Calculated properties

* RhGeP in Pmn21: r2SCAN magnetic moment per atom 0.0 μB/atom
* triclinic Pb2Na5Cl13 in P-1: r2SCAN+rVV10 magnetic moment per atom 0.0 μB/atom
* tetragonal PaCBr in P4/nmm: r2SCAN+D4 magnetic moment per atom 0.0 μB/atom
* Ca2HgBr6 in R-3: rev-vdW-DF2 magnetic moment per atom 0.0 μB/atom
* rhombohedral YLuTe3 in R-3: r2SCAN+rVV10 magnetic moment per atom 0.0 μB/atom
* tetragonal Ir2AcB2 in I4/mmm: PBE magnetic moment per atom 0.0 μB/atom
* witherite (barium carbonate): r2SCAN+rVV10 magnetic moment per atom 0.0 μB/atom
* K4CO4 in C2/c: r2SCAN magnetic moment per atom 0.0 μB/atom
* cubic Zn11Mg2 in Pm-3: r2SCAN magnetic moment per atom 0.0 μB/atom
* cubic Sc2CdS4 in Fd-3m: r2SCAN+rVV10 magnetic moment per atom 0.0 μB/atom
* rutile-type palladium(II) fluoride: r2SCAN magnetic moment per atom 0.0 μB/atom
* hexagonal Mg2Sc in P6_3/mmc: r2SCAN (remark: the magnetic order is undecided) magnetic moment per atom 0.0 μB/atom
* orthorhombic GaLi3Rb2O4 in Ibam: r2SCAN magnetic moment per atom 0.0 μB/atom
* rhombohedral La2TeI2 in R-3m: vdW-DF-cx magnetic moment per atom 0.0 μB/atom
* hexagonal IrSi (iridium monosilicide) in P6_3/mmc: PBE magnetic moment per atom 0.0 μB/atom
* Cs2Pd3Hg5 in R-3m: r2SCAN magnetic moment per atom 0.0 μB/atom